ordered Sc$_{0.5}$In$_{0.5}$N (R3m) was studied in vdW-DF-cx, where its electron effective mass m* equals 0.20 mₑ. Within r2SCAN meta-GGA, MgZnO2 (P3m1) (+4.5% uniaxial strain along [0001], other dimensions held) (remark: doubtful) is found to have a hole effective mass (harmonic mean over directions) of 0.862 mₑ.